DFT results

Calculations on Ni$_{8}$PtCo$_{4}$ (1 0 0) (space group C2/m, No. 12) (3.9-Å-thick slab) with HSE12s yield a DOS within ~0.2 eV of E$_{F}$ of 0.194 states/eV per atom and a spin polarisation in the vicinity of the Fermi level of 30.39 %.
With HSE06 hybrid DFT, we obtain for phosphorus replacing sulfur (4-fold site) in VTiS$_{3}$ (space group P2$_{1}$/m, No. 11) (1-in-18 replacement) a DOS within ~0.4 eV of E$_{F}$ of 0.407 states/eV per atom.
With HSE06 hybrid DFT, we obtain for P substituting for S (next to 1 Hf and 2 Sn) in a sheet of HfSnS4 (6.25% P) (remark: doubtful) an ionization energy of 7.09 eV.
With HSE06 hybrid DFT, we obtain for Cr$_{2}$Zr$_{3}$N$_{5}$ (space group C2/m, No. 12) a computed electronic band gap of 0.00 eV.
With GGA-PBEsol, we obtain for neutral hydrogen at an interstitial site in Hf$_{2}$Ge (space group P$\bar{6}$2m, No. 189) (Ge-rich environment, 27 atoms per supercell) a defect formation enthalpy ΔH$_{f}$ of -0.68 eV.
With r2SCAN meta-GGA, we obtain for nitrogen replacing oxygen (site 1 of 3) in Cr$_{2}$GaKO$_{8}$ (space group C2/m, No. 12) (1-in-24 replacement) a total spin moment m$_{s}$ of the cell of 1 μ_B and a largest single-site spin moment (m$_{max}$) of 0.630 μ_B.
With r2SCAN meta-GGA, we obtain for RuHfPb$_{2}$O$_{6}$ (space group I4/m, No. 87) a length of lattice vector a of 5.673 Å, a lattice parameter c of 8.133 Å, a mass density of 10.02 g/cc, an avg. NN distance r$_{NN}$ of 2.129 Å and a shortest interatomic distance of 1.984 Å.
With N12, we obtain for Sb_{Te} (site 2 of 4) in AuGa5Te8 (space group C2, #5) (1-in-16 replacement) a substitution energy of 0.95 eV.
Calculations on CeOBiS$_{2}$ (space group P4/nmm, No. 129) with HSE06 hybrid DFT yield a largest single-site spin moment (m$_{max}$) of 0.803 μ_B.
Calculations on CoHf$_{2}$Ge$_{2}$ (space group P4/mbm, No. 127) with GGA-PBEsol yield a formation energy per atom of -0.65 eV/atom.
With PBEsol+DMFT, we obtain for copper replacing nickel (site 2 of 4) in Ni$_{4}$PdPt$_{3}$ (space group P4mm, No. 99) (x_Cu = 25%) a maximum PM-phase persistent d-shell moment of 0.523 μ_B and a largest unscreened (instantaneous) d-shell local moment of 1.065 μ_B.
Calculations on Cr2Pt6B (space group Fm-3m) with optB86b-vdW+SOC yield a computed electronic band gap of 0.00 eV.